Compound; Symmetry; Case; Method; Remark; Result
ZnSiN2; R3m, #160; -; PBE; -; calculated smallest direct gap 0.583 eV
zircon-type LuPO4; -; external pressure of 5 GPa; PBEsol; -; change in volume -2.970 %
TiCl2; Fm-3m, #225; -; PBEsol; -; elastic Debye temperature 388.1 K
SnSi4C5; P3m1; +4.5% uniaxial strain along [11-20]; GFN1-xTB (tight binding); -; mean electron mass 0.74 m_e
NaCl-type HoBi; -; under +1.5% shear between [110] and [001]; PBEsol; -; "mean distance to the nearest neighbour 3.140 Å; shortest distance from Bi to its first shell of neighbours 3.140 Å; longest distance from Bi to its first shell of neighbours 3.140 Å"
Li2O; Pn-3m, #224; -; PBEsol; -; mean electron mass 0.53 m_e
TiTa4NbC6; P3m1, #156; -; PET-OMat-S (machine-learned potential); without LO-TO splitting; top optical phonon 665 cm-1
CeLaFe4; F-43m, #216; -; r2SCAN+rVV10; doubtful; calculated band gap 0.0 eV
Na4AsBr; I4/mmm, #139; biaxial ε∥ = -1%, (001) plane; SCAN; -; volume 28 Å³/atom
fluorite-type NiSi2; -; -1% strain applied along the [111] axis; PBEsol; -; "density of states within about 0.2 eV of the Fermi level 0.298 states/eV per atom; mean Fermi velocity 6.504 10⁵ m/s; energy relative to the unstrained cell 0.883 meV/atom; uniaxial stress, positive in tension -2.122 GPa"
Mg3PAs; Pmm2, #25; biaxial ε∥ = +2%, (001) plane; r2SCAN; -; volume 23 Å³/atom
RuGe; F-43m, #216; -; LAK; -; energy of formation 0.4 eV/atom
HfTi3Si4; Pm; -; PBEsol; -; volume 15 Å³/atom
Mg5AgAuZn5; Pm; -1.5% biaxial strain in the (010) plane, other dimensions held; LAK; doubtful: the average over energy may be far from the value at the Fermi level itself, and can even change the other way; density of states within about 0.4 eV of the Fermi level 0.286 states/eV per atom
PbSi2C2Sn; P3m1; on the lattice of TiSi2C2Sn; PBEsol; -; "mean distance to the nearest neighbour 2.027 Å; mean distance from the Pb site to its 10 nearest neighbours 3.068 Å"
InGaPAs; P3m1, #156; +2.4% biaxial strain parallel to (0001), zero out-of-plane strain; GFN1-xTB (tight binding); -; "energy relative to the unstrained cell 12.00 meV/atom; mean in-plane stress, positive in tension 3.098 GPa"